compound	symmetry	theory	result
rhombohedral SrCa8Pd6	R-3	r2SCAN	ε′(633 nm) -7.0; ε2 at 633 nm 9.5
Au5In2Ga2	C2/m	r2SCAN	E_f -0.15 eV atom⁻¹